Simulation summary

compound & symmetry & system & functional & remark & result \\
\hline
m-ZrO2 & - & iron atom occupying a zirconium lattice site, optimal growth conditions for doping, Fe at -2.59 eV and Zr at -9.04 eV on a chemical-potential scale where the pure elements are 0 & r2SCAN with HSE06 band edges & not converged with the cell's size; not checked against measurements & formation energy with Fermi level at valence band top (charge -3) 12.41 eV \\
hfac ligand transfer from SiHOC(CF3)(CHC(CF3)(O))* to the Rh(111) surface to give SiH* & - & hfac: hexafluoroacetylacetonate & optB88-vdW//rev-vdW-DF2 & the same calculation in rev-vdW-DF2 missed its lab check & activation barrier from the adsorbed reactant 0.62 eV \\
bulk diffusion of Co in fcc Cu & - & - & GGA-PBEsol & the same calculation in r2SCAN missed its lab check & activation energy including any defect formation 2.36 eV \\
an O vacancy with Mg in place of Hf beside it near the interface of amorphous HfO2 on amorphous In2O3 & - & 0.0 Å into the amorphous HfO2 from interface 1 & HISS & one site in one model; shallow levels aren't counted & stable charge with the Fermi level at the VBM of amorphous In2O3 2 e; stable charge with the Fermi level at the CBM of amorphous In2O3 0.00 e \\
reaction Ir(cyclo[CH2CHCHCHCHCH])(EtCp)* → Ir(EtCp)* + cyclo[CH2CHCHCHCHCH]* on Ir(111) & - & - & harmonic transition-state theory on RPBE//rev-vdW-DF2 & - & log10 of the forward rate constant in s⁻¹ (200 °C) 7.1; log10 of the forward rate constant in s⁻¹ (300 °C) 8.1; log10 of the forward rate constant in s⁻¹ (400 °C) 8.8; log10 of the backward rate constant in s⁻¹ (300 °C, per site at unit coverages) -3.6 \\
gaseous PtOCl2⁻ & - & doublet, anion of: dichlorooxoplatinum & ωB97X-D3(BJ) & - & Pt-O distance 1.794 Å; Pt-Cl distance (center to ligand) 2.295 Å; Cl-Pt-Cl angle 159 degrees; Cl-Pt-O angle 101 degrees \\
bare C54-TiSi2(001) & - & reaction Hf(NMe2)4 → Hf(NMe2)3* + NMe2* (Hf(NMe2)4 = tetrakis(dimethylamido)hafnium) at a full inhibitor layer of pyridine (bound by pyridine → C5H4N* + H*; 3.8 per nm²), 1.57 nm² cell & r2SCAN+rVV10 & an unconfirmed saddle; the inhibitors move aside, over an unknown barrier; the slab has a lower form & Bader charge of the reacting Ti atom at the transition state 1.41 e; Bader charge of the reacting Hf atom at the transition state 2.36 e; Bader charge of the reacting N atom at the transition state -1.19 e \\
Ni_Se point defect in suspended monolayer 2H-MoSe2 & - & - & rev-vdW-DF2 & - & most stable charge with Fermi level in mid gap 0.00 e \\
wurtzite CdS & #186 & indium atom occupying a cadmium lattice site & HSE06 hybrid DFT & - & distance from the In atom to its nearest neighbour, S (charge +1) 2.49 Å; displacement of the In atom from the lattice site (charge +1) 0.01 Å \\
wurtzite BeO & #186 & boron atom occupying a beryllium lattice site complexed with an interstitial hydrogen atom, charge -2, C1 symmetry, local vibrational mode: the highest of 3, mainly a stretch of B-H & PBEsol at r2SCAN's lattice & - & harmonic wavenumber 2848 cm-1 \\
dissociative attachment process e + SiF3Cl → Cl + SiF3⁻ in the gas phase & - & - & r2SCAN-D4//ωB97X-D3(BJ) & not checked against measurements & thermochemical threshold energy at 0 K 2.77 eV \\
the gas-phase dissociation InMe3(NHMe2)⁺ → InMe2(NHMe2) + CH3⁺ & - & - & ωB97M-V//ωB97X-D3(BJ) & not checked against measurements & dissociation energy at 0 K 5.21 eV \\
the reaction AlBrI3* → AlBrI2* + I* on Al-terminated γ-TiAl(110) & - & - & optB88-vdW//rev-vdW-DF2 & the same calculation in rev-vdW-DF2 missed its lab check & activation barrier from the adsorbed reactant 0.03 eV \\
SrTiO3-based perovskite alloy with 1 La on the Sr sublattice and 1 Al on the Ti sublattice per 4 formula units & - & lowest arrangement found, (111) film at 0% biaxial strain, space group P1, pseudocubic axes a ≤ b ≤ c, single domain at 0 K and fixed strain & DFT-LDA & the same calculation in r2SCAN+rVV10 missed its lab check; functionals disagree on how polar it is; for one orientation of the dopants; the cell is polar, so this may be a frozen ferroelectric's response; omits the quantum motion that keeps real SrTiO3 non-polar & permittivity between fields of ±1 MV/cm (normal to the film) 89.3; polarization induced by 1 MV/cm (normal to the film, in the stiffer sense) 6.49 μC/cm²; energy density stored at 1 MV/cm (normal to the film, in the stiffer sense) 3.04 J/cm³ \\
gas-phase reaction TiH4 → TiH3 + H & - & - & CCSD(T)//PBE0-D3(BJ) & not checked against measurements & bond dissociation enthalpy at 298 K 235.5 kJ/mol \\
H-terminated Si(100)-(2×1), one H per surface dimer atom & - & bis(cyclopentadienyl)dihydridomolybdenum adsorbed, in-plane cell area 1.18 nm², pressure of the gas 10 Pa & transition-state theory on rev-vdW-DF2//r2SCAN+rVV10 & not checked against measurements & log10 of the equilibrium fractional coverage by the intact molecule, ignoring reactions (250 °C) -9.2 \\